DFT results

HCO adsorbed on Rh(211) precovered with 1.7 hfac per nm², 1.78 nm² cell, hfac: hexafluoroacetylacetonate | rev-vdW-DF2 (remark: the layer has a lower arrangement that the search missed; the search may have missed a lower arrangement of the layer) | shortest C–Rh bond length between adsorbate and surface 1.92 Å | shortest O–Rh bond length between adsorbate and surface 2.12 Å | r(C–H) within the adsorbate 1.11 Å | r(C–O) within the adsorbate 1.25 Å